Computed values

a-Si40N40O20, fluorine dopant on a nitrogen site by HSE06 (remark: this method failed its lab check in oxides; a learned potential made the glass) → standard deviation over sites of the transition level above valence band (+2/+1) 0.40 eV
a-Si42.86N57.14, carbon dopant on a nitrogen site by HSE06 (remark: this method failed its lab check in oxides; a learned potential made the glass) → standard deviation over sites of the transition level above valence band (+2/+1) 0.55 eV
a-La20Al20O60, gold in an interstitial position by HSE06 (remark: this method failed its lab check; a learned potential made the glass) → standard deviation over sites of the transition level above valence band (+2/+1) 0.17 eV, standard deviation over sites of the transition level above valence band (+1/0) 0.24 eV, standard deviation over sites of the transition level above valence band (0/-1) 0.19 eV, standard deviation over sites of the transition level above valence band (+1/-1) 0.19 eV
a-Ta28.57O71.43, nickel in an interstitial position by HSE06 (remark: this method failed its lab check; a learned potential made the glass; the carrier often lies away from the defect) → standard deviation over sites of the transition level above valence band (+4/+3) 0.43 eV, standard deviation over sites of the transition level above valence band (+4/+2) 0.17 eV
amorphous La2O3, interstitial Ni by HSE06 (remark: this method failed its lab check; a learned potential made the glass; the carrier often lies away from the defect) → standard deviation over sites of the transition level above valence band (+4/+3) 0.41 eV, standard deviation over sites of the transition level above valence band (+4/+2) 0.16 eV
a-Ti33.33O66.67, palladium dopant on a titanium site by HSE06 (remark: this method failed its lab check; a learned potential made the glass) → standard deviation over sites of the transition level above valence band (-2/-4) 0.13 eV
a-Nb28.57O71.43, cobalt dopant on a niobium site by HSE06 (remark: this method failed its lab check; a learned potential made the glass) → standard deviation over sites of the transition level above valence band (-2/-3) 0.22 eV
amorphous SnO2, interstitial Ag by HSE06 (remark: this method failed its lab check; a learned potential made the glass) → standard deviation over sites of the transition level above valence band (+3/+2) 0.68 eV, standard deviation over sites of the transition level above valence band (+3/+1) 0.24 eV
a-Hf16.67Si16.67O66.67, nickel dopant on a hafnium site by HSE06 (remark: this method failed its lab check; a learned potential made the glass) → standard deviation over sites of the transition level above valence band (-1/-2) 0.40 eV, standard deviation over sites of the transition level above valence band (-2/-3) 0.28 eV
amorphous AlN, Se on Al's site by HSE06 (remark: this method failed its lab check in oxides; a learned potential made the glass; the carrier often lies away from the defect) → standard deviation over sites of the transition level above valence band (+3/+1) 0.15 eV
a-La18.18Si18.18O63.64, silver in an interstitial position by HSE06 (remark: this method failed its lab check; a learned potential made the glass; the carrier often lies away from the defect) → standard deviation over sites of the transition level above valence band (+3/+2) 0.49 eV, standard deviation over sites of the transition level above valence band (+3/+1) 0.19 eV
amorphous GeO2, Zn on Ge's site by HSE06 (remark: this method failed its lab check; a learned potential made the glass) → standard deviation over sites of the transition level above valence band (0/-1) 0.38 eV
amorphous ZrO2, interstitial Ni by HSE06 (remark: this method failed its lab check; a learned potential made the glass; the carrier often lies away from the defect) → standard deviation over sites of the transition level above valence band (+4/+3) 0.37 eV, standard deviation over sites of the transition level above valence band (+4/+2) 0.11 eV
amorphous ZnSnO3, Mn on Sn's site by HSE06 (remark: this method failed its lab check; a learned potential made the glass; often metastable) → standard deviation over sites of the transition level above valence band (-1/-2) 0.19 eV
a-Si36.36O45.45N18.18, carbon dopant on a nitrogen site by HSE06 (remark: this method failed its lab check in oxides; a learned potential made the glass; HSE06 spreads holes too much in silica) → standard deviation over sites of the transition level above valence band (+1/0) 0.62 eV, standard deviation over sites of the transition level above valence band (0/-1) 0.46 eV
a-O0.5714In0.1429Ga0.1429Zn0.1429, Cu-on-In substitution by HSE06 (remark: this method failed its lab check; a learned potential made the glass; often metastable) → standard deviation over sites of the transition level above valence band (-1/-2) 0.46 eV